Simulation summary

Q: What does LAK on r2SCAN geometries give for an In atom (bonded to 6 O; 3.29 Å from the defect) at interstitial H (charge +1; as a hydroxyl; nearest metals Zn at 2.4 Å, Zn at 2.5 Å, In at 2.6 Å, Ga at 2.9 Å and In at 3.0 Å) in amorphous InGaZnO4 (cooled at 3 K/ps) (remark: such values missed their lab check, which had only other elements; a learned potential made the glass; includes a lasting rearrangement of the glass)?
A: The indium-115 quadrupolar coupling C_Q is 128 MHz.